Task: estimate the vdW-DF2 result for tricarbonyl(1,3-cyclohexadiene)ruthenium adsorbed on Mo(110), with half a layer of O in threefold hollows (2×1) (coverage 0.89 per nm², intact) (remark: not checked against measurements; a bond of the surface opens).
Answer: adsorption energy (negative if bound) -0.60 eV